DFT results

Formula, System, Theory, Remark, Log10 of the uptake rate on TiN(100) over that on SiO2 (150 °C)
bare TiN(100) versus amorphous SiO2 with 4.1 OH per nm², "initial uptake of tricarbonyl(trimethylenemethane)ruthenium after the inhibitor hexafluoroacetylacetone (enol) (100 Pa; a full layer wherever it stays), precursor at 10 Pa", transition-state theory on rev-vdW-DF2//r²SCAN+rVV10 (no better than guessing on published processes), "this method missed its lab check on sticking probabilities; first steps on ideal surfaces, not a film's selectivity; one patch of a glass that a learned potential made; the reference surface relaxed to a lower form; the slab has a lower form; this approach missed its lab check on selectivity; uptake on TiN(100) may be too low", -42.6